Computed values

* AlB3N3P [Cm], biaxially strained by +3% in the (001) plane, cell otherwise fixed: GFN1-xTB (tight binding) (remark: doubtful) conduction-band effective mass 0.75 m_e